{"formula": "Cu", "sg": "No. 225", "case": "substitutional Al-P pair (both on Cu sites), supercell, N_sites = 108", "xc": "PBEsol on rescaled r²SCAN geometries", "remark": "the same calculation in r2SCAN missed its lab check on indium's pairs in Cu and Ag; may not be converged with the k-mesh", "binding energy Eb in the most energetically favorable arrangement identified (positive values indicate attraction) [eV]": -0.007}
{"formula": "single Fe atom on free-standing ML 1H-MoS2 with a pair of nearest-neighbour vacant S columns", "xc": "RPBE on r²SCAN+rVV10 geometries", "remark": "the same calculation in r2SCAN+rVV10 missed its lab check", "−ΔE_ads at the most stable site, relative to the free atom [eV]": 3.43, "relative energy of the permeation transition state (reference: isolated atom) [eV]": -1.63, "relative energy of the deepest site (zero: adatom on pristine sheet) [eV]": -1.85, "energy difference between the penetration transition state and an adatom on the pristine sheet, positive if the transition state is higher [eV]": -0.06}
{"formula": "one Pb atom on a freestanding ML h-BN membrane with a tetra-vacancy (N site and its three nearest-neighbour sites empty)", "xc": "HSE06+rVV10 on r²SCAN+rVV10 geometries", "remark": "the same calculation in r2SCAN+rVV10 missed its lab check", "−ΔE_ads at the most stable site, relative to the free atom [eV]": 6.23, "relative energy of the permeation transition state (reference: isolated atom) [eV]": -6.17, "relative energy of the deepest site (zero: adatom on pristine sheet) [eV]": -5.72, "energy difference between the penetration transition state and an adatom on the pristine sheet, positive if the transition state is higher [eV]": -5.67}
{"formula": "isolated W atom on free-standing monolayer 1H-MoS2 stretched biaxially by 6%, with two closest-spaced S vacancies on opposite faces", "xc": "RPBE on r²SCAN+rVV10 geometries", "remark": "the same calculation in r2SCAN+rVV10 missed its lab check", "−ΔE_ads at the most stable site, relative to the free atom [eV]": 6.09, "relative energy of the permeation transition state (reference: isolated atom) [eV]": -4.76, "relative energy of the deepest site (zero: adatom on pristine sheet) [eV]": -1.24, "energy difference between the penetration transition state and an adatom on the pristine sheet, positive if the transition state is higher [eV]": 0.09}